Computed values

the reaction CH3CH2OH* → CH3CHOH* + H* on Rh(111) precovered with 9.9 F per nm², 1.01 nm² cell; harmonic transition-state theory on optB88-vdW//rev-vdW-DF2 (remark: the same calculation in rev-vdW-DF2 missed its lab check on clean surfaces' barriers; includes a transfer of charge that depends on the cell, and is probably overstated); log10 of the reverse rate coefficient in s⁻¹ per surface site at 300 °C, for unit coverages of the reacting species 0.3
the reaction HCHO* → HCO* + H* on Ru(0001) precovered with 1.9 (EtCp) per nm², 1.59 nm² cell; harmonic transition-state theory on r2SCAN+rVV10//rev-vdW-DF2 (remark: the same calculation in rev-vdW-DF2 missed its lab check on clean surfaces' barriers; an adsorbed state may be short-lived); log10 of the reverse rate coefficient in s⁻¹ per surface site at 300 °C, for unit coverages of the reacting species 8.8
reaction Ni(tmeda)Cl* + AlH(CH3)2Cl* → NiH(tmeda)Cl* + Al(CH3)2Cl* on Al-terminated NiAl(100), tmeda: tetramethylethylenediamine; harmonic transition-state theory on RPBE//rev-vdW-DF2 (remark: the barrier may be far too high, as the path may not begin at the reactant's lowest pose; no saddle, as the path falls straight to the products); log10 of the reverse rate coefficient in s⁻¹ per surface site at 300 °C, for unit coverages of the reacting species 2.6
reaction Pt(CH2)(CH3)(cod)* → Pt(CH3)(cod)* + CH2* on Pt(111), cod: 1,5-cyclooctadiene; harmonic transition-state theory on rev-vdW-DF2 (remark: this method missed its lab check on barriers); log10 of the reverse rate coefficient in s⁻¹ per surface site at 300 °C, for unit coverages of the reacting species 6.1
dissociation of adsorbed TaI2 into adsorbed TaI and I on the C-covered, Al-terminated Al3Ta(110) surface (9.3 C nm⁻²), slab area 1.4 × 10⁻¹⁴ cm² per cell; harmonic transition-state theory on rev-vdW-DF2 (remark: this method missed its lab check on clean surfaces' barriers; the surface itself rearranges; the layer rearranges into a lower form than its reference; the layer has a lower arrangement that the search missed; counts from the reactant's rearranged layer; the top may be too high, as its layer is in a higher form than the reactant's; the search may have missed a lower arrangement of the layer; may include a further rebuilding of the surface); log10 of the reverse rate coefficient in s⁻¹ per surface site at 300 °C, for unit coverages of the reacting species 1.7
surface reaction SiH2F_ads → SiHF_ads + H_ads on single-crystal Ir(100); harmonic transition-state theory on rev-vdW-DF2 (remark: this method missed its lab check on barriers; no saddle, as the path falls straight to the products; a reactant or product has no intact minimum); log10 of the reverse rate coefficient in s⁻¹ per surface site at 300 °C, for unit coverages of the reacting species 0.5
reaction Mo(CH3C(O)CC(CH3)O)(acac)* → Mo(acac)* + CH3C(O)CC(CH3)O* on Mo(110) precovered with 11.4 O per nm², 1.75 nm² cell, acac: acetylacetonate; harmonic transition-state theory on RPBE//rev-vdW-DF2 (remark: the layer has a lower arrangement that the search missed; the layer rearranges into a higher form than its reference, and a lower one may exist; the barrier may be too low, as DFT didn't follow the whole path); log10 of the reverse rate coefficient in s⁻¹ per surface site at 300 °C, for unit coverages of the reacting species -16.4
the reaction [CH3][N]1[SiH]2[N]([CH3])[C]12[CH3]* → [CH3][N]1[Si]2[N]([CH3])[C]12[CH3]* + H* on Co(0001); harmonic transition-state theory on rev-vdW-DF2 (remark: this method missed its lab check on barriers; it probably has a faster way to split); log10 of the reverse rate coefficient in s⁻¹ per surface site at 300 °C, for unit coverages of the reacting species 10.9; log10 of the reactive sticking coefficient at 300 °C 0.0